Simulation summary

Formula; Space group; System; Functional; Remark; Result
Y₂SiSe(10-10) slab; R-3m; 3.5 Å film; r2SCAN; -; surface formation energy 1.4 J/m²
ordered Ta₀.₂₅Nb₁.₇₅N₃; Pm; -; PBEsol; -; atomic volume 10 Å3/atom
PdAuCuSn₄; P2/m; -; r2SCAN; -; E_f -0.2 eV/atom
Cr₅MnRh₆; Cmmm; -; SevenNet-l3i5 (machine-learned potential); "not the ground state; without LO-TO splitting"; highest phonon wavenumber at q = 0 (without LO–TO splitting) 249 cm^-1
BaGeOsO6; P312; (11-20) surface, 10.3 Å film; HSE06; -; valence band maximum below the vacuum level 6.6 eV
ZrPd₂Au; I4/mmm; -; SCAN+rVV10; doubtful: it includes the strain energy of another functional's geometry; E_f -0.9 eV/atom
Cr₂Co₂Ni₃Pt; Fmmm; -; PBEsol; doubtful; "crystal density 10.89 g cm⁻³; average nearest-neighbour interatomic distance 2.505 Å; unit-cell parameter a 7.079 Å; lattice parameter b 7.094 Å; c 7.204 Å; Pt–neighbour distance averaged over the 12 closest atoms 2.519 Å"
In3Ga5Al2P6As4; C2; -; optB88-vdW; doubtful: it includes the strain energy of another functional's geometry; alloy formation enthalpy from the I-4m2 parent compounds In₄AlP₃As₂ and Ga₄AlP₃As₂ 13.42 meV/atom
Y₂PtAl(110) slab; P4/mmm; 5.0 Å film; SG4; -; theoretical E_g 0.0 eV
HfAgZn14; Amm2; -; r2SCAN; -; "unit-cell parameter a 8.444 Å; lattice parameter b 6.285 Å; c 9.142 Å"
SrPdAgAs₂(100) slab; P4/nmm; 4.4 Å film; HSE06; doubtful: it includes the strain energy of another functional's geometry; surface formation energy 0.7 J/m²
Sc₈FeCu₂(110) slab; C2/m; 4.5 Å film; r2SCAN; -; surface formation energy 1.3 J/m²
InGa2BAs4; Cm; (010) surface, 5.9 Å film; mBEEF; doubtful: it includes the strain energy of another functional's geometry; surface formation energy 0.5 J/m²
TaVPd₂; P4mm; -; rMS-RPBEl; -; magnetization M 0.1 μ_B/atom
NpSeO₅; P2₁/m; 2D sheet, 2 layers; TM; -; magnetization M 0.1 μ_B/atom
V₃SiC; Cmcm; N on the C site, 1 in 6; PBEsol; -; density of states N(E) averaged over approximately E_F ± 0.4 eV 0.642 states/eV per atom
Ti₃Ag₂; I4/mmm; -; HSE06; -; density of states N(E) averaged over approximately E_F ± 0.4 eV 0.713 states/eV per atom
Sr₄Nb₃O₁₀; I4/mmm; Ba on the Sr site (9-fold site), 1 in 8; r2SCAN; doubtful: the cell, or its vacuum, may be too small for this result; average distance from the dopant site to its 9 nearest neighbors 2.796 Å
HfZrSn₂S₈; P2/m; -; HSE06+D3(BJ); -; median of the energy distribution of optical transitions 5.987 eV
TaW3MoN5; P3m1; -; WC; -; density of states N(E) averaged over approximately E_F ± 0.4 eV 0.457 states/eV per atom
PtSeTe; C2/m; neutral Te-on-Se antisite defect (site 2 of 2), 36-atom cell, from the pure elements; rVV10; -; formation energy 0.0 eV
CuBiO₃; -; thin (100)-oriented layer, about 10 Å thick (on the ordered crystal's own axes), with P for the outermost Bi; PBEsol; -; "density of states N(E) averaged over approximately E_F ± 0.2 eV 0.520 states/eV per atom; spin polarisation of the electronic states near the Fermi level 7.06 %; largest single-site spin moment (m_max) 0.356 μ_B"
TiPt3; I4/mmm; (100) surface, 5.8 Å film; HSE06; -; density of states N(E) averaged over approximately E_F ± 0.2 eV 0.628 states/eV per atom
Cs₂NH₅(010) slab; Cm; 6.6 Å film; PBEsol; -; EA 0.8 eV